Q: What does r2SCAN give for tetragonal FePd₂Ti [P4/mmm]?
A: The V/N is 14 Å³/atom.

Q: What does r²SCAN+rVV10 give for CaSb2S4 [C2]?
A: The 5s orbital population per Sb atom (occupied states) is 1.8, the antimony 5s band centre (filled states only, valence band top at zero) is -8.33 eV, the 5p orbital population per Sb atom (occupied states) is 2.4, the 3p orbital population per S atom (occupied states) is 4.8 and the sulfur 3p band centre (filled states only, valence band top at zero) is -2.51 eV.

Task: estimate the r2SCAN result for SrNiSn3 [I4mm] (remark: metallic, and in good metals electrons carry most of the heat).
Answer: electronic thermal conductivity from the Wiedemann–Franz law at 300 K 35 W/m-K, K/G 2.26, longitudinal sound velocity v_L 3.90 km s⁻¹, shear sound velocity 2.06 km s⁻¹, average speed of sound 2.30 km s⁻¹, Debye temperature θ_D 236 K and minimum phonon thermal conductivity 0.53 W/m-K

Q: What does r²SCAN+U+rVV10 give for triclinic Co₅MgNiO₁₂ [P1]?
A: The 3d orbital population per Ni atom (occupied states) is 8.0, the nickel 3d band centre (filled states only, valence band top at zero) is -3.70 eV, the 3d orbital population per Co atom (occupied states) is 7.0, the cobalt 3d band centre (filled states only, valence band top at zero) is -2.90 eV, the 2p orbital population per O atom (occupied states) is 4.9 and the oxygen 2p band centre (filled states only, valence band top at zero) is -3.22 eV.

Task: estimate the r2SCAN result for tetragonal ordered Mn₃Ge₀.₅Si₀.₅ [P4/mmm].
Answer: CIELAB lightness L* 80, CIELAB a* (+ red, − green) -3, CIELAB b* 4 and C* 4

Q: What does r2SCAN give for Sr6Ag5In [Immm]?
A: The wavelength of the reflectance dip is 580 nm and the reflectivity at the dip wavelength is 36 %.

Task: estimate the r2SCAN result for orthorhombic Co₂InPr [Pmma].
Answer: indium electric field gradient (V_zz) 2.74 ×10²¹ V/m², η of the EFG at In 0.65, absolute value of eQV_zz/h at the indium nucleus 51.1 MHz and highest-frequency In NQR line 8.22 MHz

Task: estimate the r2SCAN result for tetragonal Ag₆BaGa₂ [P4/mmm].
Answer: CIELAB lightness L* 87, CIELAB a* (+ red, − green) 0.00, CIELAB b* 3 and C* 3

Q: What does r2SCAN give for orthorhombic B₂O₄Yb [Pbcn]?
A: The mean atoms-in-molecules (AIM) charge on Yb is 1.70 e, the mean atoms-in-molecules (AIM) charge on B is 2.41 e and the mean atoms-in-molecules (AIM) charge on O is -1.63 e.

Task: estimate the r2SCAN result for Dy3PbC [Pm-3m].
Answer: mean atoms-in-molecules (AIM) charge on Dy 1.44 e, mean atoms-in-molecules (AIM) charge on Pb -2.07 e and mean atoms-in-molecules (AIM) charge on C -2.24 e

Task: estimate the r2SCAN result for monoclinic F₈SnSr₂ [C2/m].
Answer: energy offset between the first and second valence bands 0.04 eV

Task: estimate the r²SCAN+rVV10 result for cubic La₆Se₈Y [Fm3̄m].
Answer: V/N 29 Å³/atom